Calculated properties

α-Al2O3 (space group R-3c), Zr on Al's site, charge -1, spin 1, about C3 symmetry, nucleus: Al with 6 O at 1.81 to 1.99 Å, 3.63 Å from the atom with the most spin, mean of 3 alike / DFT-HSE06 / ²⁷Al nuclear quadrupole coupling constant (NQCC) -4.43 MHz / nuclear quadrupole coupling asymmetry η 0.58 / net spin within the atom's Voronoi cell 0.004 electrons / atomic s spin population ρ_s (PAW sphere) 0.002 electrons / p contribution to the site's PAW-sphere spin magnetisation 0.002 electrons / d-orbital spin population in the atom's PAW sphere 0.001 electrons
wurtzite AlN, Al vacancy, charge -2, spin 1/2, about Cs symmetry, nucleus: Al with 4 N at 1.80 to 1.93 Å, 3.76 Å from the atom with the most spin, mean of 4 alike / r2SCAN on HSE06 geometries / ²⁷Al nuclear quadrupole coupling constant (NQCC) -8.98 MHz / net spin within the atom's Voronoi cell -0.001 electrons